First-principles data

FeCu4 [R-3m] / MACE-MPA-0 (machine-learned potential) / heat of formation: 0.07 eV/atom
magnesium tin oxide (MgSn₂O₃) [#156] / RPBE (remark: doubtful: it includes the strain energy of another functional's geometry) / heat of formation: -1.30 eV/atom
MgGeO2 [C2/m] / MACE-MPA-0 (machine-learned potential) (remark: doubtful: it includes the strain energy of another functional's geometry) / heat of formation: -1.79 eV/atom
lead titanium tin oxide (PbTi₂SnO₆) [#123] / LDA (remark: doubtful: it includes the strain energy of another functional's geometry) / heat of formation: -2.52 eV/atom